Formula  Symmetry  System  Theory  Remark  Result
AlTh2H4  #140  -  MACE-MPA-0 (machine-learned potential)  -  formation energy -0.52 eV per atom
pyrite-type magnesium ditelluride  #205  +3% biaxial strain in the (111) plane  WC  doubtful  electron effective mass 0.48 electron masses
Y2PCl3  #123  -3% biaxial strain in the (100) plane  DFT (PBEsol)  -  density of states within about 0.2 eV of the Fermi level 0.226 states/eV per atom; energy relative to the unstrained cell 29.84 meV/atom; mean in-plane stress, positive in tension -6.215 GPa
In3Au3N2Sb2  #99  at 1 GPa  DFT (PBEsol)  -  density of states within about 0.2 eV of the Fermi level 0.414 states/eV per atom